Within PBE, Hg2AsI (R3m) is found to have a density of states within about 0.2 eV of the Fermi energy of 0.082 states/eV per atom. a rhombohedral elemental bismuth(11$\bar{2}$0) slab (No. 166) (film 9.2 angstroms in thickness) was studied in PBEsol+D3(BJ), where its work function equals 4.15 eV. In experiments on Bi (R-3m), the work function is 4.4 eV (average of many determinations). a θ-Al$_2$Cu(101) slab (No. 140) (film 3.7 angstroms in thickness) was studied in optB88-vdW, where its surface formation energy equals 1.10 J/m^2. Within HSE06, a Si-on-Al substitution in ordered Al$_{0.5}$Ga$_{0.5}$As (No. 119) (on 1 of 8 sublattice sites) is found to have a calculated largest eigenvalue gap in the neighborhood of the Fermi level of 1.175 eV and a calculated highest occupied to lowest unoccupied eigenvalue gap of 0.000 eV.